Simulation summary

formula  symmetry  theory  result  measured
CaRu3O12  Cc  r²SCAN  density 2.97 g/cm³; energy above competing phases 132 meV/atom; cohesive energy 4.47 eV/atom; states at Fermi level 0.52 per eV per atom  -
Mg4VO5  C2/m  r2SCAN+U  density 4.00 g/cm³; energy above competing phases 4 meV/atom  -
Ho2V2O7  Fd-3m  r²SCAN  density 7.32 g/cm³; energy above competing phases 50 meV/atom  -
PtThTe2  P3m1  rev-vdW-DF2  density 9.01 g/cm³; energy above competing phases 114 meV/atom  -
TbMgCo4  F-43m  r²SCAN  density 8.06 g/cm³; energy above competing phases 24 meV/atom; states at Fermi level 1.08 per eV per atom  -
MgNiAs2O6  P1  r2SCAN+U  density 4.49 g/cm³; energy above competing phases 46 meV/atom  -
rock-salt SnTe  Fm-3m  r2SCAN+rVV10  density 6.41 g/cm³; energy above competing phases -42 meV/atom; cohesive energy 3.24 eV/atom  density 6.445 g/cm³ (cubic, 298 K), cohesive energy 568 kJ/mol (heats of formation)
Mg2InPN4  Pmn21  r²SCAN  density 4.37 g/cm³; energy above competing phases 8 meV/atom; cohesive energy 4.41 eV/atom  -
La2NiGa  P21/m  r2SCAN+rVV10  density 6.86 g/cm³; energy above competing phases 19 meV/atom; cohesive energy 4.57 eV/atom; states at Fermi level 0.82 per eV per atom  -
Y3GaTe2  Immm  r²SCAN  density 5.76 g/cm³; energy above competing phases 19 meV/atom; cohesive energy 4.61 eV/atom; states at Fermi level 0.26 per eV per atom  -
MnTeS  P3m1  r2SCAN+rVV10  density 5.44 g/cm³; energy above competing phases 153 meV/atom; cohesive energy 3.60 eV/atom; states at Fermi level 0.36 per eV per atom  -
MgPd2Sn2  P-3m1  r²SCAN  density 8.00 g/cm³; energy above competing phases 10 meV/atom; cohesive energy 3.81 eV/atom; states at Fermi level 0.18 per eV per atom  -